DFT results

## BaCr2Sb2S (#123), lattice fixed to that of BaTi2Sb2S
DFT (PBE) results
total magnetic moment per atom: 1.18 Bohr magnetons per atom

## Rb2AgMnF6 (Fm-3m), -0.8% uniaxial strain along [111]
vdW-DF-cx results
total magnetic moment per atom: 0.40 Bohr magnetons per atom

## Ca2MnMoO6 (#166)
PBE+U results
total magnetic moment per atom: 0.00 Bohr magnetons per atom

## NaFeVF6 (#150)
PBE+U results
total magnetic moment per atom: 0.67 Bohr magnetons per atom

## MoCrB4 (#191), uniaxial [1-100] strain of +0.75%
DFT (PBE) results
total magnetic moment per atom: 0.00 Bohr magnetons per atom

## Sr2HfRuO6 (#87), (001)-plane biaxial strain: +2%
DFT (PBEsol) results
total magnetic moment per atom: 0.20 Bohr magnetons per atom

## MnCl3, sheet
r2SCAN meta-GGA results
total magnetic moment per atom: 1.00 Bohr magnetons per atom

## Fe2CoMn (#160), (0001)-plane biaxial strain: -1.5%
DFT (PBE) results
remark: doubtful
total magnetic moment per atom: 0.88 Bohr magnetons per atom

## EuMn2Zn10 (#63)
PBE+U results
total magnetic moment per atom: 1.09 Bohr magnetons per atom

## schafarzikite (FeSb2O4)
PBE+U results
total magnetic moment per atom: 0.00 Bohr magnetons per atom

## Fe5CdO8 (#216)
WC results
total magnetic moment per atom: 1.00 Bohr magnetons per atom

## RbKCrF5 (#12)
PBE+U results
total magnetic moment per atom: 0.00 Bohr magnetons per atom